With GGA-PBEsol, we obtain for S diffusion along the Σ27 (115)[1-10] symmetric tilt grain boundary in fcc Cu (remark: the same calculation in r2SCAN missed its lab check) an activation energy including any defect formation (along [1-10]) of 0.91 eV, an activation energy including any defect formation (along [55-2]) of 1.25 eV, an activation energy in the easiest direction minus the bulk's of -0.70 eV and an activation energy in the easiest direction minus the bulk's, plus the segregation energy of -1.03 eV.
Calculations on wurtzite GaN with In on 8.33% of the cation sites ((0001) film at +1% biaxial strain, one quasi-random Ga44In4N48 cell, uniform polarization reversal through the layered hexagonal structure) with HSE06 on r2SCAN+rVV10 geometries (remark: not checked against measurements) yield a switching barrier of 520.2 meV per formula unit.
Calculations on initially bare ZrN(100), after adsorbing 1.2 H per nm² (0.84 nm² cell) with r2SCAN+rVV10 yield a mean Bader charge (added H bonded to 1 Zr) of -0.64 e and a mean H-Zr bond length (added H bonded to 1 Zr) of 1.939 Å.
With harmonic transition-state theory on optB88-vdW//rev-vdW-DF2, we obtain for the reaction SiH3Cl* → SiH3* + Cl* on Si-terminated IrSi(011) (axes b < a < c) precovered with 8.9 Cl per nm² (1.57 nm² cell) (remark: the same calculation in rev-vdW-DF2 missed its lab check on clean surfaces' barriers; the layer rearranges into a higher form than its reference, and a lower one may exist) a log10 of the forward rate constant in s⁻¹ (200 °C) of -5.6, a log10 of the forward rate constant in s⁻¹ (300 °C) of -2.6, a log10 of the forward rate constant in s⁻¹ (400 °C) of -0.5, a log10 of the backward rate constant in s⁻¹ (300 °C, per site at unit coverages) of -2.9 and a log10 of the reaction probability per collision from the gas (300 °C, if the layer doesn't block it) of -15.4.
Calculations on an O atom (bonded to 3 In and 1 Ga; 3.30 Å from the defect) at an O vacancy (charge 0; the missing O was bonded to 1 In and 2 Ga; nearest metals Ga at 1.5 Å, In at 1.6 Å, Ga at 2.6 Å, Ga at 3.3 Å and In at 3.4 Å) in amorphous In-Ga-O with In:Ga = 1:1 with r²SCAN (remark: not checked against measurements; a learned potential made the glass; with the core hole its sign may differ) yield an initial-state O 1s binding-energy shift (relative to its element's mean in the defect-free film) of 0.14 eV and an initial-state O 1s binding-energy shift (relative to the same atom without the defect) of -0.23 eV.
With CCSD(T)//ωB97X-D3(BJ), we obtain for the gas-phase oxygen atom transfer reaction CoCl2 + N2O → CoOCl2 + N2 (remark: the same calculation in ωB97M-V missed its lab check on transition metals' reaction enthalpies; a large T1 diagnostic) a reaction enthalpy at 298 K of -34.3 kJ/mol.
Calculations on beryllium at the titanium position (Be_Ti) in TiAlN2 in #141 (atomically ordered alloy) with r²SCAN (remark: not checked against measurements) yield a solution energy (against bulk Be and bulk Ti) of 2.03 eV.
With r2SCAN with HSE06 band edges + a polaron self-interaction correction, we obtain for Li on Ga's site in alpha-Ga2O3 in R-3c (remark: such peaks were too low in GaN) an emission peak if radiative (electron capture at charge -1) of 1.76 eV.
With HISS, we obtain for a near-interface Si dangling bond with two Si and one Ge back-bonds at SiO2 on Si-strained Si0.75Ge0.25(110) (0.8 Å into the Si0.75Ge0.25 from interface 2, total charge 0, reaction: Si• + HF → Si-F + H) (remark: one path at one site in one model; not checked against measurements) a reaction energy from separated reactants to separated products of 0.52 eV.
With ωB97X-D3(BJ), we obtain for the reactant complex of the gas-phase ligand exchange CoCl2 + Zn(C2H5)2 → Co(C2H5)Cl + Zn(C2H5)Cl (quartet) a Zn-Cl distance (bond that the reaction forms) of 2.76 Å and a Zn-Cl Mayer bond order (bond that the reaction forms) of 0.19.
With r²SCAN, we obtain for an oxygen interstitial defect (O_i) in InP (charge 0, C1 but nearly Cs symmetry, local vibrational mode: the 3rd highest of 5 found about its light atoms, mostly of atoms other than the defect's O) (remark: the defect has a further local mode, which wasn't calculated; may lie within the host's longitudinal optical band) a share of the mode's kinetic energy (on a P 1.58 Å from the defect's O) of 0.42, a share of the mode's kinetic energy (on a nearby P) of 0.19 and a share of the mode's kinetic energy (on an In 2.06 Å from the defect's O) of 0.05.
With ωB97M-V//r2SCAN+rVV10, we obtain for the reaction Si2H6(g) + H* → Si2H5* + H2(g) (exchange with a surface group; the molecule's Si atom gives one of its own H atoms to the leaving group, and takes the surface's) at a surface Ge atom on H-covered Ge(001)-2×1 (2.56 nm² cell) (remark: not checked against measurements) an adsorption energy before reaction (negative if bound) of -0.51 eV, a reaction energy (from the separated reactants to the separated products) of -0.44 eV, a reaction energy (from the separated reactants to the adsorbed products, before desorption) of -0.52 eV and a desorption energy of the gaseous product of 0.08 eV.